First-principles data

Calculations on Rh_W in a-Ru46W28N26 (site-averaged) with r2SCAN meta-GGA (remark: not checked against measurements; a learned potential made the glass; some hops differ from the host atom's; only 2 sites gave a value; sites were chosen for an easy hop of the host's atom) yield an energy gained on bringing a W vacancy from far away to a neighbouring site of -0.10 eV and a ΔEa vs W self-diffusion, vacancy hop (barrier difference − binding) of -0.24 eV.
With RPBE on r²SCAN geometries, we obtain for Cu_W in a-W2N (site-averaged) (remark: not checked against measurements; a learned potential made the glass; sites were chosen for an easy hop of the host's atom) an energy gained on bringing a W vacancy from far away to a neighbouring site of -0.10 eV.
With RPBE on r²SCAN geometries, we obtain for Ag_W in a-W36Si14N50 (site-averaged) (remark: not checked against measurements; a learned potential made the glass; some hops differ from the host atom's; only 2 sites gave a value; sites were chosen for an easy hop of the host's atom) an energy gained on bringing a W vacancy from far away to a neighbouring site of 0.66 eV.
Calculations on Ge_W in a-WN (site-averaged) with RPBE on r²SCAN geometries (remark: not checked against measurements; a learned potential made the glass; some hops don't start from their lowest state; only 2 sites gave a value; sites were chosen for an easy hop of the host's atom) yield an energy gained on bringing a W vacancy from far away to a neighbouring site of -0.24 eV and a migration barrier into a neighboring W vacancy of 0.52 eV.
With r2SCAN meta-GGA, we obtain for Nb_W in a-W2N (site-averaged) (remark: not checked against measurements; a learned potential made the glass; sites were chosen for an easy hop of the host's atom) an energy gained on bringing a W vacancy from far away to a neighbouring site of 0.12 eV.
Calculations on B_W in a-W2N (site-averaged) with r2SCAN meta-GGA (remark: not checked against measurements; a learned potential made the glass; some hops differ from the host atom's; only 1 site gave a value; sites were chosen for an easy hop of the host's atom) yield an energy gained on bringing a W vacancy from far away to a neighbouring site of 0.02 eV and a ΔEa vs W self-diffusion, vacancy hop (barrier difference − binding) of -0.01 eV.
With PBEsol on r²SCAN geometries, we obtain for In_W in a-W2N (site-averaged) (remark: not checked against measurements; a learned potential made the glass; some hops differ from the host atom's; sites were chosen for an easy hop of the host's atom) an energy gained on bringing a W vacancy from far away to a neighbouring site of 0.52 eV.
Calculations on Al_W in a-W50Si20N30 (site-averaged) with PBEsol on r²SCAN geometries (remark: not checked against measurements; a learned potential made the glass; some hops differ from the host atom's; only 2 sites gave a value; sites were chosen for an easy hop of the host's atom) yield an energy gained on bringing a W vacancy from far away to a neighbouring site of 0.19 eV and a ΔEa vs W self-diffusion, vacancy hop (barrier difference − binding) of -1.32 eV.